## α-cristobalite SiO$_2$(101) surface with 4.9 single silanol groups per nm², band of the free O-H stretch of hydrogen-bonded OH2 bonded to Mg (one mode per cell) at the reacting site before the step Mg-O-H* + HfCl4 → Mg-O-HfCl3* + HCl (earlier: MgCp2 binds at O-H and loses Cp as CpH, then H2O replaces the grafted group's Cp with OH, releasing CpH), 1.6 nm² supercell
r²SCAN+rVV10 results
remark: other bonds also changed, which the equation doesn't show
average length of the stretching bonds: 0.961 Å
bond-projected interatomic force constant in Cartesian coordinates: 49.8 eV/Å²

## otherwise bare Si(001)-2×1, band of the C-H stretch of CH bonded to three Si (one mode per cell) at the reacting site before the step Cl* + H* → HCl(g) (at the two atoms of one dimer (Si-Cl and C-H)), 2.4 nm² supercell
r²SCAN+rVV10 results
average length of the stretching bonds: 1.101 Å
bond-projected interatomic force constant in Cartesian coordinates: 29.4 eV/Å²

## hydroxylated m-HfO$_2$($\bar{1}$11) (2.3 terminal OH and 2.3 μ-OH per nm²), band of the symmetric Mo-F stretch of F bonded to Mo (one mode per cell) at the reacting site after the step O-MoF5* + H2O → O-MoF4(OH)* + HF (earlier: MoF6 binds at O-H and loses F as HF), 1.3 nm² supercell
PBEsol results
remark: other bonds also changed, which the equation doesn't show; the product may have lower forms
average length of the stretching bonds: 1.859 Å

## (2×2)-O/Ru(0001), 0.25 ML in hcp hollow sites, band of the antisymmetric Ru-O stretch of O bonded to In and three Ru (2 modes per cell) at the reacting site after the step InMe3 → InMe2* + Me*, 1.0 nm² supercell
PBEsol results
remark: another conformer than in r2SCAN+rVV10; the product may have lower forms
average length of the stretching bonds: 2.068 Å